compound	symmetry	theory	remark	formation enthalpy [eV atom⁻¹]
Mg2IrCu3	R-3m	DFT-PBEsol	-	-0.19
PdTaNbS4Se2	Cm, no. 8	rVV10	-	-0.85
LaAu3Ge	Cm, no. 8	BEEF-vdW	doubtful: it relaxed to a cell whose proportions differ from the given one's by over 8%	-0.54
Zn2Sn2Bi3As	C2	DFT-PBEsol	-	0.06